gray As (R-3m, No. 166), 2D sheet, 2 layers by rev-vdW-DF2 -> ionization energy 4.52 eV
trigonal Al2Ga3N6Sc (P3m1, No. 156), substitutional Sn impurity at the Al site (site 2 of 2), 25% Sn by r²SCAN (remark: doubtful: the moment doesn't fit the electron count, so bands are partly filled on this k-mesh) -> total spin moment per cell 0.781 μ_B, maximum spin magnetic moment on a single atom 0.173 μ_B
trigonal Ga2InSe3 (P3m1, No. 156), neutral Ga vacancy (site 1 of 4), 36-atom cell by r2SCAN+D3(BJ) (remark: doubtful) -> total spin moment per cell 0.004 μ_B, maximum spin magnetic moment on a single atom 0.000 μ_B
AlO6ScY2, (11-20)-cut slab, about 8 Å thick, with S for the outermost O by HSEsol -> computed band gap 4.43 eV
rhombohedral AsIn2N (R3m, No. 160), neutral In vacancy (3-fold site), under -2% of biaxial strain in the (0001) plane (on the ordered crystal's own axes), 28-atom cell, from the pure elements by GGA-PBE -> E_form 1.93 eV
orthorhombic N5NbTi4 (Immm, No. 71) by LDA -> average DOS within approximately ±0.4 eV of the Fermi level 0.414 states/eV per atom
β-Ag2Te (010) surface, 6.6 Å film by LDA (remark: doubtful: it includes the strain energy of another functional's geometry) -> surface energy γ 0.42 J/m^2
monoclinic BiSb3Se2Te4 (Cm, No. 8), neutral Sb vacancy (site 1 of 3), 30-atom cell by r2SCANh -> total spin moment per cell 1 μ_B, maximum spin magnetic moment on a single atom 0.131 μ_B